1. second transition state in the aqueous cleavage of the Ge-H bond of GeH2(SiH3)-H (a cluster model of SiGe) by OH⁻ with N(CH3)4⁺, 3 further explicit waters, etchant at 1 mol/L, its parts already together, direct path with no adduct; at this point: H transfer: ωB97M-V/SMD//B3LYP-D4 IAO atomic charge at the Ge centre 0.63 e, IAO charge on the leaving H -0.52 e
2. Q³ α-cristobalite SiO<sub>2</sub>(101) surface (4.9 SiOH nm⁻²), band of the Si-O stretch of OH bonded to Si (mixed with the bend of OH bonded to Si; motion of the slab's own bonds; 6 modes per cell) at the reacting site before the step Ru(chd)(CO)3 → Ru(chd)(CO)2* + CO (chd = 1,3-cyclohexadiene), 1.6 nm² cell: rev-vdW-DF2 bond length averaged over the stretching bonds 1.645 Å
3. FE Hf<sub>0.5</sub>Zr<sub>0.5</sub>O<sub>2</sub>(001) (Pca2_1) between Si-terminated CoSi<sub>2</sub>(001) plates with no voltage across them, 8 cation planes thick, ordered alloy, fluorite-type CoSi2 strained to fit the film, abrupt single-domain model, polarization counted from cubic fluorite, with 1 O added for each outermost cation at its top interface, polarized away from the top interface: PBEsol on r2SCAN+rVV10 geometries (remark: not checked against measurements; the electrode is strained by up to 5.1%) out-of-plane E-field in the film (negative if depolarizing) 0.4 MV/cm
4. α-Al<sub>2</sub>O<sub>3</sub>, (La<sub>Al</sub> + Ge<sub>Al</sub>) complex, charge 0, spin 1/2, about C1 symmetry: HSE06 hybrid DFT (remark: this charge is never the stable one) total spin-up minus spin-down population of the Al atoms 0.01 electrons, total spin-up minus spin-down population of the Ge atoms 0.40 electrons, total spin-up minus spin-down population of the La atoms 0.00 electrons, total spin-up minus spin-down population of the O atoms 0.58 electrons
5. In<sub>2</sub>O<sub>3</sub> (amorphous), In atom (bonded to 6 O; 3.90 Å from the defect) at interstitial H (charge -1; as H on metal; nearest metals In at 1.9 Å, In at 2.0 Å, In at 2.8 Å, In at 3.3 Å and In at 3.6 Å): LAK on r2SCAN geometries (remark: such values missed their lab check, which had only other elements; a learned potential made the glass; usually not the lowest form at this charge) C_Q (e²qQ/h) of ¹¹⁵In -190 MHz
6. Ti-doped monoclinic ZrO<sub>2</sub> (P21/c) with 12.5% of cation sites substituted, clamped to the polar phase's (111) plane at +2% biaxial strain, in its own lowest orientation, one quasi-random Zr28Ti4O64 cell: HSE06 on r2SCAN+rVV10 geometries (remark: not checked against measurements; the polar phase is strongly distorted) shift of the highest occupied level from its position in the polar Pca2_1 film, using anion alignment -0.05 eV, conduction band edge relative to that of the polar Pca21 film, with levels aligned at the anions -0.06 eV
7. B_i at the Σ3 (112)[1-10] symmetric tilt GB of fluorite-structured CoSi<sub>2</sub>, one solute atom per 1.04 nm²: r2SCAN meta-GGA (remark: not checked against measurements; it's nearly two separate defects in one place; the fracture surfaces are metastable; the host has moments that may be an artifact) effect of solute on work of separation, per solute atom, Rice-Wang (positive = cohesion-enhancing, negative = embrittling), without solute rearrangement to other surface sites 0.38 eV, change in work of separation per area, solute retained at the site exposed by cleavage 0.06 J m⁻², free-surface segregation energy from its most stable form, which pushes one Co off its site into an interstice, in bulk CoSi2 (negative if bound) (solute left where the cleavage finds it) 0.17 eV
8. clean Rh(111), loss peak (mostly the symmetric C-H stretch of CH3 bonded to Al and Rh) in the infrared difference spectrum (after less before, reacting groups only, field normal to the surface, 20 cm-1 line width) of the step Cl* + AlMe2* → AlMe2Cl (earlier: AlMe2Cl monomer dissociates at its bond to Cl), 1.0 nm² cell: r2SCAN+rVV10 (remark: not checked against measurements; the product may have lower forms) IR intensity loss per cell (equivalent single line of the same peak height) 2.7 km/mol